Calculated properties

crystal, space group, case, method, lowest q = 0 optical phonon frequency ν_opt (minus sign if imaginary) [cm-1]
B2 MgAg, -, (001) in-plane biaxial strain of +3%, EAM (force field), 214.9
tetragonal TaW₂, I4/mmm, -, LDA, 163.0